amorphous In-Zn-O with In:Zn = 1:2, Zn atom (with a share of the trapped electrons; neighbours O at 1.92, 1.98 and 2.10 Å; nearest metal Zn at 2.39 Å; 1.83 Å from the defect) at an O vacancy (charge 0; the missing O was bonded to 1 In and 3 Zn; nearest metals Zn at 1.7 Å, Zn at 1.8 Å, In at 2.2 Å, Zn at 2.7 Å and In at 3.0 Å); LAK on r²SCAN geometries (remark: such values missed their lab check; a learned potential made the glass; it may ionize in a larger cell; includes a lasting rearrangement of the glass); ⁶⁷Zn quadrupole coupling constant (C_Q): 21.7 MHz; EFG asymmetry parameter η: 0.60
amorphous In-Ga-Zn-O (In:Ga:Zn = 2:1:3), Zn atom (bonded to 4 O; 3.11 Å from the defect) at interstitial H (charge +1; as a hydroxyl; nearest metals In at 2.5 Å, In at 2.7 Å, In at 2.8 Å, Zn at 2.9 Å and Zn at 3.1 Å); r2SCAN (remark: such values missed their lab check; a learned potential made the glass); ⁶⁷Zn quadrupole coupling constant (C_Q): 17.2 MHz; EFG asymmetry parameter η: 0.87
amorphous Ga-Zn-O with Ga:Zn = 1:5, Zn atom (bonded to 3 O; to 4 O without the defect; 2.48 Å from the defect) at an O vacancy (charge 0; the missing O was bonded to 2 Ga and 1 Zn; nearest metals Ga at 1.6 Å, Ga at 1.8 Å, Zn at 2.5 Å, Zn at 3.0 Å and Zn at 3.4 Å); r2SCAN (remark: such values missed their lab check; a learned potential made the glass); ⁶⁷Zn quadrupole coupling constant (C_Q): 44.2 MHz; EFG asymmetry parameter η: 0.56
amorphous In-Ga-Zn-O (In:Ga:Zn = 1:1:4), Zn atom (bonded to 5 O; 3.79 Å from the defect) at an O vacancy (charge 0; the missing O was bonded to 2 In and 2 Zn; nearest metals In at 1.5 Å, Zn at 1.8 Å, Zn at 2.2 Å, Ga at 3.0 Å and In at 3.1 Å); HSE06 on r²SCAN geometries (remark: such values missed their lab check; a learned potential made the glass); ⁶⁷Zn quadrupole coupling constant (C_Q): -28.5 MHz
amorphous In-Ga-Zn oxide (In:Ga:Zn = 5:1:6), Zn atom (neighbours O at 1.88, 1.90 and 2.13 Å; H at 1.63 Å; nearest metal Zn at 2.78 Å; 1.63 Å from the defect) at an O vacancy holding one H (charge -1; as H on metal; the missing O was bonded to 1 In and 2 Zn; nearest metals Zn at 1.9 Å, Zn at 2.0 Å, In at 2.4 Å, In at 2.7 Å and Zn at 2.8 Å); r2SCAN (remark: such values missed their lab check; a learned potential made the glass; metals trap two of the electrons, and in HSE06 such forms are almost never as stable as charge +1); ⁶⁷Zn quadrupole coupling constant (C_Q): 28.7 MHz; EFG asymmetry parameter η: 0.70
amorphous In-Zn-O with In:Zn = 1:5, Zn atom (with a share of the trapped electrons; neighbours O at 1.91, 1.96 and 2.37 Å; nearest metal Zn at 2.43 Å; 1.7 Å from the defect) at an O vacancy (charge 0; the missing O was bonded to 4 Zn; nearest metals Zn at 1.6 Å, Zn at 1.7 Å, Zn at 1.8 Å, Zn at 2.5 Å and In at 3.0 Å); HSE06 on r²SCAN geometries (remark: such values missed their lab check; a learned potential made the glass; it may ionize in a larger cell); ⁶⁷Zn quadrupole coupling constant (C_Q): 33.9 MHz; EFG asymmetry parameter η: 0.35
amorphous In-Zn-O with In:Zn = 5:1, Zn atom (bonded to 5 O; to 4 O without the defect; 2.53 Å from the defect) at interstitial H (charge -1; as a hydroxyl; nearest metals Zn at 2.5 Å, In at 2.6 Å, In at 2.6 Å, In at 2.7 Å and In at 3.1 Å); LAK on r²SCAN geometries (remark: such values missed their lab check; a learned potential made the glass; it may ionize in a larger cell; metals trap two of the electrons, and in HSE06 such forms are almost never as stable as charge +1; includes a lasting rearrangement of the glass); ⁶⁷Zn quadrupole coupling constant (C_Q): 8.3 MHz
amorphous Ga-Zn oxide (Ga:Zn = 1:1), Zn atom (bonded to 5 O at 1.98 to 2.35 Å), defect-free, quenched sample 5; HSE06 on r²SCAN geometries (remark: such values missed their lab check; a learned potential made the glass); ⁶⁷Zn quadrupole coupling constant (C_Q): -23.5 MHz
amorphous In-Ga-Zn oxide (In:Ga:Zn = 3:1:1), Zn atom (neighbours O at 1.90, 1.91 and 1.94 Å; nearest metal In at 2.97 Å; 3.68 Å from the defect) at interstitial H (charge +1; as a hydroxyl; nearest metals Ga at 2.4 Å, In at 2.6 Å, In at 2.7 Å, Zn at 2.8 Å and In at 3.0 Å); LAK on r²SCAN geometries (remark: such values missed their lab check; a learned potential made the glass); ⁶⁷Zn quadrupole coupling constant (C_Q): 49.1 MHz; EFG asymmetry parameter η: 0.16
amorphous In-Zn-O with In:Zn = 2:1, Zn atom (bonded to 4 O; 2.95 Å from the defect) at interstitial H (charge -1; as a hydroxyl; nearest metals Zn at 2.5 Å, Zn at 2.6 Å, Zn at 2.6 Å, In at 2.7 Å and In at 2.8 Å); LAK on r²SCAN geometries (remark: such values missed their lab check; a learned potential made the glass; it may ionize in a larger cell; metals trap two of the electrons, and in HSE06 such forms are almost never as stable as charge +1; the sign means little, as η is near 1); ⁶⁷Zn quadrupole coupling constant (C_Q): 20.5 MHz
amorphous In-Ga-Zn-O (In:Ga:Zn = 1:2:1), Zn atom (bonded to 4 O at 1.91 to 2.03 Å), sample 8, generated by quenching, no defect introduced; r2SCAN (remark: such values missed their lab check; a learned potential made the glass); ⁶⁷Zn quadrupole coupling constant (C_Q): 31.0 MHz; EFG asymmetry parameter η: 0.24
amorphous Ga-Zn-O with Ga:Zn = 2:1, Zn atom (bonded to 4 O and 1 H; to 4 O without the defect; 1.87 Å from the defect) at an O vacancy with one H 2.5 Å away (charge -1; as H on metal; the missing O was bonded to 2 Ga and 2 Zn; the metals nearest to the vacant site are Zn at 1.6 Å, Ga at 2.1 Å, Ga at 2.2 Å, Zn at 2.4 Å and Ga at 3.6 Å); HSE06 on r²SCAN geometries (remark: such values missed their lab check; a learned potential made the glass; metals trap two of the electrons); ⁶⁷Zn quadrupole coupling constant (C_Q): -15.3 MHz
InGaZnO4 in the amorphous phase, Zn atom (bonded to 4 O; 3.66 Å from the defect) at an O vacancy with one H 4.0 Å away (charge -1; as H on metal; the missing O was bonded to 1 In, 1 Ga and 1 Zn; the metals nearest to the vacant site are Ga at 1.4 Å, In at 1.7 Å, Zn at 2.2 Å, Zn at 3.3 Å and In at 3.5 Å); LAK on r²SCAN geometries (remark: such values missed their lab check; a learned potential made the glass; metals trap two of the electrons, and in HSE06 such forms are almost never as stable as charge +1); ⁶⁷Zn quadrupole coupling constant (C_Q): -23.2 MHz
amorphous In-Ga-Zn-O (In:Ga:Zn = 2:1:2), Zn atom (bonded to 4 O; to 5 O without the defect; 2.40 Å from the defect) at an O vacancy (charge +2; the missing O was bonded to 1 In and 3 Zn; nearest metals Zn at 1.9 Å, Zn at 2.4 Å, Zn at 2.4 Å, In at 2.6 Å and Zn at 3.1 Å); r2SCAN (remark: such values missed their lab check; a learned potential made the glass); ⁶⁷Zn quadrupole coupling constant (C_Q): -18.6 MHz; EFG asymmetry parameter η: 0.83
amorphous In-Ga-Zn-O (In:Ga:Zn = 1:3:6), Zn atom (bonded to 4 O; 2.86 Å from the defect) at an O vacancy holding one H (charge +1; as H on metal; the missing O was bonded to 4 Zn; nearest metals Zn at 2.0 Å, Zn at 2.0 Å, Zn at 2.9 Å, Zn at 2.9 Å and Zn at 3.3 Å); r2SCAN (remark: such values missed their lab check; a learned potential made the glass); ⁶⁷Zn quadrupole coupling constant (C_Q): 28.0 MHz; EFG asymmetry parameter η: 0.47
amorphous In-Ga-Zn-O (In:Ga:Zn = 2:3:1), Zn atom (bonded to 5 O; 3.86 Å from the defect) at an O vacancy with one H 3.9 Å away (charge -1; as H on metal; the missing O was bonded to 1 In, 2 Ga and 1 Zn; the metals nearest to the vacant site are Zn at 1.5 Å, Ga at 1.8 Å, Ga at 2.1 Å, Zn at 2.6 Å and In at 3.6 Å); LAK on r²SCAN geometries (remark: such values missed their lab check; a learned potential made the glass; metals trap two of the electrons, and in HSE06 such forms are almost never as stable as charge +1; the sign means little, as η is near 1); ⁶⁷Zn quadrupole coupling constant (C_Q): 18.8 MHz
amorphous In-Zn-O with In:Zn = 1:3, Zn atom (bonded to 4 O at 1.87 to 2.09 Å), sample 6, generated by quenching, no defect introduced; HSE06 on r²SCAN geometries (remark: such values missed their lab check; a learned potential made the glass); ⁶⁷Zn quadrupole coupling constant (C_Q): -23.7 MHz
amorphous Ga-Zn oxide (Ga:Zn = 1:2), Zn atom (bonded to 4 O; to 3 O without the defect; 3.81 Å from the defect) at an O vacancy holding one H (charge +1; as H on metal; the missing O was bonded to 1 Ga and 3 Zn; nearest metals Ga at 1.9 Å, Zn at 2.0 Å, Zn at 2.5 Å, Zn at 2.6 Å and Zn at 3.5 Å); LAK on r²SCAN geometries (remark: such values missed their lab check; a learned potential made the glass); ⁶⁷Zn quadrupole coupling constant (C_Q): -20.2 MHz
amorphous Ga-Zn oxide (Ga:Zn = 5:1), Zn atom (bonded to 4 O; 3.32 Å from the defect) at an O vacancy holding two H (charge +2; as one H on metal and a hydroxyl; the missing O was bonded to 3 Ga; nearest metals Ga at 1.8 Å, Ga at 2.0 Å, Ga at 2.2 Å, Ga at 3.1 Å and Zn at 3.6 Å); HSE06 on r²SCAN geometries (remark: such values missed their lab check; a learned potential made the glass); ⁶⁷Zn quadrupole coupling constant (C_Q): -17.7 MHz
amorphous In-Ga-Zn-O (In:Ga:Zn = 5:1:3), Zn atom (bonded to 4 O at 1.84 to 2.05 Å), sample 6, generated by quenching, no defect introduced; r2SCAN (remark: such values missed their lab check; a learned potential made the glass); ⁶⁷Zn quadrupole coupling constant (C_Q): -26.2 MHz; EFG asymmetry parameter η: 0.89
amorphous In-Ga-Zn-O (In:Ga:Zn = 3:2:1), Zn atom (bonded to 6 O at 2.08 to 2.47 Å), sample 5, generated by quenching, no defect introduced; r2SCAN (remark: such values missed their lab check; a learned potential made the glass); ⁶⁷Zn quadrupole coupling constant (C_Q): 20.1 MHz; EFG asymmetry parameter η: 0.19
amorphous In-Ga-Zn-O (In:Ga:Zn = 1:1:2), Zn atom (bonded to 4 O; 2.83 Å from the defect) at an O vacancy with one H 2.1 Å away (charge -1; as H on metal; the missing O was bonded to 1 Ga and 3 Zn; the metals nearest to the vacant site are Ga at 1.5 Å, Zn at 1.7 Å, Zn at 1.8 Å, Zn at 2.0 Å and Zn at 3.3 Å); HSE06 on r²SCAN geometries (remark: such values missed their lab check; a learned potential made the glass; it may ionize in a larger cell; metals trap two of the electrons, and in HSE06 such forms are almost never as stable as charge +1); ⁶⁷Zn quadrupole coupling constant (C_Q): 21.8 MHz